Computed values

At the SevenNet-0 (machine-learned potential) level, monoclinic Ta5NbC6 in C2/m, No. 12 (remark: without LO-TO splitting) shows a highest Γ-point phonon frequency of 632 cm-1.

At the PET-OMat-S (machine-learned potential) level, Cd_Al (4-fold site) in orthorhombic CsAl3 in F222, No. 22 (1 out of 18) shows a substitution energy E_sub of 0.01 eV.

At the rSCAN level, Sn_Ge× (site 1 of 2) in orthorhombic ordered Sn0.25Ge0.75O2 in Cmmm, No. 65 (24 atoms/cell) shows a calculated largest spacing between adjacent energy levels near the Fermi level of 2.150 eV and a calculated energy gap between occupied and unoccupied states of 2.150 eV.

According to DFT-r2SCAN, the (100) surface plane of tetragonal calcium copper oxychloride (Ca2CuO2Cl2) in I4/mmm, No. 139 (slab thickness = 5.7 Å) (remark: doubtful: it includes the strain energy of another functional's geometry) has a surface formation energy of 0.99 J m⁻².

At the DFT-PBEsol level, the (100) surface of rutile VO2 in P42/mnm (11.3 Å film) shows a DOS within ~0.2 eV of E_F of 0.466 states/eV per atom, a spin polarization near the Fermi level of 84.83 % and a maximum local spin moment of 1.243 μB.

According to AM05, a neutral Si-on-Ru antisite in FeSi-type RuSi in P213 (32-atom cell, Si-rich) (remark: doubtful: it includes the strain energy of another functional's geometry) has a ΔE_f of 0.34 eV.

According to DFT-r2SCAN, the (11-20) surface plane of CuPt-ordered Ga0.5Al0.5As in R3m, No. 160 (slab thickness = 10.2 Å) has an EA of 4.29 eV.

According to DFT-r2SCAN, HfZr2TiN4 in Pmm2 has a unit-cell edge length a of 3.175 Å, a cell parameter along the b axis of 4.501 Å and a unit-cell parameter c of 6.358 Å.

At the DFT-PBEsol level, tetragonal Zn4GeSiO8 in I-4, No. 82 shows a unit-cell edge length a of 7.085 Å and a unit-cell parameter c of 6.541 Å.

According to DFT-PBE, a neutral N vacancy (next to 2 In and 4 Sc) in Sc3InN4 in I4/mmm (32-atom cell, from the pure elements) (remark: doubtful: it includes the strain energy of another functional's geometry) has a ΔE_f of 1.77 eV.

At the DFT-r2SCAN level, NiSi2 in R-3m (under -2% of biaxial strain in the (111) plane) shows a DOS within ~0.4 eV of E_F of 0.271 states/eV per atom.

According to DFT-r2SCAN, the (10-10) surface plane of hexagonal molybdenum mononitride (MoN) in P63/mmc, No. 194 (slab thickness = 9.8 Å) has a DOS within ~0.2 eV of E_F of 0.478 states/eV per atom.

At the PBE+U level, the (010) surface plane of orthorhombic zinc metatitanate (ZnTiO3) in Pna21, No. 33 (slab thickness = 7.6 Å) shows an EA of 3.81 eV.

According to DFT-PBE, Cu_i× in rhombohedral ordered MgS0.8Te0.2 in R-3m, No. 166 (30 atoms/cell) has a DOS within ~0.4 eV of E_F of 0.089 states/eV per atom.

At the DFT-PBEsol level, Cs4PF in Pmn21 (remark: doubtful) shows a DOS within ~0.4 eV of E_F of 0.311 states/eV per atom.

At the DFT (LDA) level, the (010) surface plane of monoclinic SnGe2SeTe2 in Cm, No. 8 (slab thickness = 8.3 Å) shows an EA of 4.13 eV.

According to DFT-PBE, tetragonal Ta2Co in I4/mcm, No. 140 has a DOS within ~0.2 eV of E_F of 0.867 states/eV per atom.

According to DFT-PBE, Sn_Sb in beta-tin-type indium antimonide (25% Sn doping, -0.8% biaxial strain in the (001) plane) has a DOS within ~0.4 eV of E_F of 0.410 states/eV per atom.

According to DFT-PBE, MoB4 in Immm has a DOS within ~0.2 eV of E_F of 0.082 states/eV per atom.

According to DFT-PBE, an ultrathin sheet of orthorhombic ordered Sn0.5Ge0.5Se in Pmc21, No. 26 (3L) has a calculated bandgap of 0.47 eV.

According to DFT-PBEsol, monoclinic ordered PtGe0.5Si0.5 in P21/c, No. 14 has an E_f of -0.61 eV per atom.

According to r²SCAN+D3(BJ), V_Mo× (next to 3 S and 3 Se) in trigonal Mo2S2SeTe in P3m1, No. 156 (24 atoms/cell) has a mean outward NN displacement Δr around the defect of 0.003 Å and a largest host-atom relaxation distance of 0.125 Å.

At the DFT-PBE level, the (010) surface plane of orthorhombic SnSi2Ge3 in Imm2, No. 44 (film thickness: 18.2 Å, termination: H) shows a valence band maximum below the vacuum level of 3.89 eV.

According to DFT (LDA), Sn_As in cubic Si3As4 in P-43m, No. 215 (1 out of 16) has a unit-cell edge length a of 5.282 Å, an average distance from the dopant site to its 3 nearest neighbors of 2.576 Å and a ΔV/V (per-atom volumes) of 1.578 %.

According to DFT-PBEsol, Ge2Bi2S2Te3 in Cm has a mass density of 6.553 g/cc, an average nearest-neighbor distance ⟨d_NN⟩ of 2.673 Å, a unit-cell edge length a of 13.10 Å, a cell parameter along the b axis of 5.869 Å, a unit-cell parameter c of 9.331 Å and a cell angle beta (conventional cell) of 134.5 deg.

At the DFT-PBEsol level, a (110) film of InP (about 8 Å thick, with As for the outermost P) shows a valence band maximum below the vacuum level of 4.94 eV.

At the revPBE level, a neutral Ge-on-Si antisite (site 1 of 2) in GeSi3O8 in Cmmm (24-atom cell, from the pure elements) (remark: doubtful: it includes the strain energy of another functional's geometry) shows a ΔE_f of 3.31 eV.

According to DFT (LDA), the (010) surface plane of orthorhombic TiTaW2 in Cmm2, No. 35 (slab thickness = 4.5 Å) has a DOS within ~0.2 eV of E_F of 1.198 states/eV per atom.

At the r²SCAN+D3(BJ)-ATM level, hexagonal NaPt3B in P6/mmm, No. 191 shows a DOS within ~0.4 eV of E_F of 0.269 states/eV per atom.

According to PBE+D3(BJ), a sheet of SrH4O3 in Pmc21 (1 layer) has a thickness excluding van der Waals radii of 6.623 Å, a unit-cell edge length a of 3.594 Å and a cell parameter along the b axis of 6.777 Å.

According to LAK, a neutral Si vacancy (next to 4 Si) in Si3CSn2 in P3m1 (24-atom cell) has a DOS within ~0.4 eV of E_F of 0.253 states/eV per atom.

According to DFT (LDA), the (111) surface plane of CaF2-type cobalt disilicide (slab thickness = 18.6 Å) (remark: doubtful: it includes the strain energy of another functional's geometry) has a surface formation energy of 1.82 J m⁻².